Computed values

[r²SCAN] A15 chromium, at a temperature of 300 K: phonon frequency below which 50% of the heat is carried = 172 1/cm, phonon frequency below which 90% of the heat is carried = 268 1/cm
[r²SCAN] ordered Cd0.5Zn0.5S [P-4m2, tetragonal], at a temperature of 600 K: phonon frequency below which 50% of the heat is carried = 41 1/cm, phonon frequency below which 90% of the heat is carried = 86 1/cm
[r²SCAN+rVV10] CaAl2Te4 [P4/nbm], at 600 K: phonon frequency below which 50% of the heat is carried = 38 1/cm, phonon frequency below which 90% of the heat is carried = 298 1/cm
[r²SCAN] Sr2(CN2)F2 [P-3m1, trigonal], at a temperature of 600 K: phonon frequency below which 50% of the heat is carried = 76 1/cm, phonon frequency below which 90% of the heat is carried = 164 1/cm
[r²SCAN] Pr3WO6Cl3 [P63/m, hexagonal], at a temperature of 300 K: phonon frequency below which 50% of the heat is carried = 52 1/cm, phonon frequency below which 90% of the heat is carried = 215 1/cm
[r²SCAN+rVV10] Cs2NaYSb2 [Ibam, orthorhombic], at a temperature of 300 K: phonon frequency below which 50% of the heat is carried = 25 1/cm, phonon frequency below which 90% of the heat is carried = 70 1/cm
[r²SCAN] LiSr3As2H [Pnma, orthorhombic], at a temperature of 600 K: phonon frequency below which 50% of the heat is carried = 51 1/cm, phonon frequency below which 90% of the heat is carried = 109 1/cm
[r²SCAN] Sr3Ga2N4 [C2/c, monoclinic], at a temperature of 300 K: phonon frequency below which 50% of the heat is carried = 54 1/cm, phonon frequency below which 90% of the heat is carried = 147 1/cm
[r²SCAN] jadeite (NaAlSi2O6) [C2/c], at 600 K: phonon frequency below which 50% of the heat is carried = 100 1/cm, phonon frequency below which 90% of the heat is carried = 456 1/cm
[r²SCAN+U] MnCr2SnO6 [R3, rhombohedral], at a temperature of 300 K: phonon frequency below which 50% of the heat is carried = 73 1/cm, phonon frequency below which 90% of the heat is carried = 136 1/cm
[r²SCAN] magnesium metaborate [C2/c, monoclinic], at a temperature of 600 K: phonon frequency below which 50% of the heat is carried = 161 1/cm, phonon frequency below which 90% of the heat is carried = 603 1/cm
[r²SCAN] TaO(AsO4) [P4/n], at 300 K: phonon frequency below which 50% of the heat is carried = 67 1/cm, phonon frequency below which 90% of the heat is carried = 246 1/cm
[r²SCAN] Ti3Si [P42/n, tetragonal], at a temperature of 600 K: phonon frequency below which 50% of the heat is carried = 67 1/cm, phonon frequency below which 90% of the heat is carried = 149 1/cm
[r²SCAN] Mg3CrN4 [Pmn21], at 300 K: phonon frequency below which 50% of the heat is carried = 91 1/cm, phonon frequency below which 90% of the heat is carried = 215 1/cm
[r²SCAN+rVV10] La2Cl5 [P21/m], at 300 K: phonon frequency below which 50% of the heat is carried = 41 1/cm, phonon frequency below which 90% of the heat is carried = 88 1/cm
[r²SCAN] Ti4CN3 [Pm-3m, cubic], at a temperature of 300 K: phonon frequency below which 50% of the heat is carried = 151 1/cm, phonon frequency below which 90% of the heat is carried = 232 1/cm
[r²SCAN] strontium aluminosilicate [P-3c1, trigonal], at a temperature of 300 K: phonon frequency below which 50% of the heat is carried = 81 1/cm, phonon frequency below which 90% of the heat is carried = 305 1/cm
[r²SCAN] Ti2Sn [P63/mmc, hexagonal], at a temperature of 300 K: phonon frequency below which 50% of the heat is carried = 83 1/cm, phonon frequency below which 90% of the heat is carried = 218 1/cm
[r²SCAN+U] Ti2V4O9 [P-3c1, trigonal], at a temperature of 300 K: phonon frequency below which 50% of the heat is carried = 88 1/cm, phonon frequency below which 90% of the heat is carried = 219 1/cm
[r²SCAN+rVV10] BaCaZnP2 [Cmc21, orthorhombic], at a temperature of 600 K: phonon frequency below which 50% of the heat is carried = 44 1/cm, phonon frequency below which 90% of the heat is carried = 163 1/cm
[r²SCAN+rVV10] BaCuInSe3 [Cmcm], at 300 K: phonon frequency below which 50% of the heat is carried = 41 1/cm, phonon frequency below which 90% of the heat is carried = 103 1/cm
[r²SCAN] K2MgMo2O8·2H2O [P-1, triclinic], at a temperature of 300 K: phonon frequency below which 50% of the heat is carried = 47 1/cm, phonon frequency below which 90% of the heat is carried = 134 1/cm
[r²SCAN] MgZrPt2Bi2 [I-42d], at 300 K: phonon frequency below which 50% of the heat is carried = 39 1/cm, phonon frequency below which 90% of the heat is carried = 73 1/cm
[r²SCAN+rVV10] La3MnS6 [Cmc21, orthorhombic], at a temperature of 300 K: phonon frequency below which 50% of the heat is carried = 34 1/cm, phonon frequency below which 90% of the heat is carried = 83 1/cm